r²SCAN predicts that AlAsO₄ in Cmcm has a magnetization M of 0.00 μB/atom.